rhombohedral barium titanate (space group #160), Mn incorporated on the Ba sublattice (Mn_Ba) by DD-RSH-CAM (remark: this charge state isn't settled) => distance from the Mn atom to its nearest neighbour, O (charge +5) 1.72 Å, displacement of the Mn atom from the lattice site (charge +5) 1.37 Å, distance from the Mn atom to its nearest neighbour, O (charge +1) 1.89 Å, displacement of the Mn atom from the lattice site (charge +1) 1.37 Å, distance from the Mn atom to its nearest neighbour, O (charge 0) 2.14 Å, displacement of the Mn atom from the lattice site (charge 0) 0.88 Å
cuprite cuprous oxide, Mn interstitial (Mn_i) by HSE06 => distance from the Mn atom to its nearest neighbour, O (charge +2) 2.11 Å
HfZrO4 (space group P21), Mn on Zr's site, an ordered alloy by DD-RSH-CAM => distance from the Mn atom to its nearest neighbour, O (charge -2) 2.10 Å, displacement of the Mn atom from the lattice site (charge -2) 0.10 Å, distance from the Mn atom to its nearest neighbour, O (charge -3) 2.09 Å, displacement of the Mn atom from the lattice site (charge -3) 0.11 Å
zircon-type ZrSiO4, Mn incorporated on the Si sublattice (Mn_Si) by HSE06 => distance from the Mn atom to its nearest neighbour, O (charge -1) 1.81 Å, displacement of the Mn atom from the lattice site (charge -1) 0.00 Å, distance from the Mn atom to its nearest neighbour, O (charge -2) 1.91 Å, displacement of the Mn atom from the lattice site (charge -2) 0.00 Å
Dy2O3 (space group Ia-3), Mn on Dy's site, on the 8a site with 6 O neighbours at a mean 2.28 Å by HSE06 (remark: this charge state isn't settled) => distance from the Mn atom to its nearest neighbour, O (charge +4) 1.80 Å, displacement of the Mn atom from the lattice site (charge +4) 0.40 Å, distance from the Mn atom to its nearest neighbour, O (charge +2) 1.88 Å, displacement of the Mn atom from the lattice site (charge +2) 0.15 Å, distance from the Mn atom to its nearest neighbour, O (charge +1) 1.97 Å, displacement of the Mn atom from the lattice site (charge +1) 0.00 Å